crystal; space group; system; method; remark; result
Mg₂Ir₅BeB₂; P4/mbm; r²SCAN geometry; r2SCAN + SOC + Boltzmann transport with a constant mean free path; not checked against measurements; "[ρ(B) − ρ(0)]/ρ(0) (orbital, B ⊥ J, mean of three axes, Bλ = 100 T nm) 5.2 %; [ρ(B) − ρ(0)]/ρ(0) (orbital, B ⊥ J, mean of three axes, Bλ = 1000 T nm) 140 %; orbital magnetoresistance with field parallel to current (average of three axes, B times mean free path = 100 T nm) 3.2 %; orbital magnetoresistance with field parallel to current (average of three axes, B times mean free path = 1000 T nm) 55 %"
the gas-phase dissociation acnac → CH3C(O)CHC(CH3)N + CH3; -; parent molecule: the neutral radical of the 4-methylamino-3-penten-2-onato ligand; PBE0-D3(BJ)//ωB97X-D3(BJ); not checked against measurements; 0 K bond dissociation energy 3.02 eV